DFT results

When hafnium-site tungsten in o-hafnium(IV) oxide (Pca2_1, No. 29) (spin-1 center in the -2 charge state, symmetry close to C1) is calculated with PBEsol on HSE06 geometries (remark: this charge is never the stable one; the electron may be partly the host's own), the spin population summed over all Hf atoms is 0.14 electrons, the spin population summed over all O atoms is 0.48 electrons and the spin population summed over all W atoms is 1.39 electrons.